Calculated properties

r2SCAN+rVV10 run on monoclinic Al4 As1 In3 P6 (Cm), boron substituting for aluminum (site 3 of 4), 1 in 12 finished: substitutional energy = 2.17 eV
HISS run on rhombohedral Ba2 Cu1 Pt1 (11-20) surface (R3m), 8.9 Å film finished: density of states within about 0.2 eV of the Fermi energy = 0.714 states/eV per atom
HISS run on triclinic Cl6 Hg1 K2 Mn1 (110) surface (P-1), 10.8 Å film (remark: not the ground state; doubtful: it includes the strain energy of another functional's geometry) finished: surface energy σ = 0.08 J m⁻²
HSE06 hybrid DFT run on Mn2Au3Al (P4mm), (110) surface, 4.8 Å film finished: net magnetic moment μ = 1.50 μ_B/atom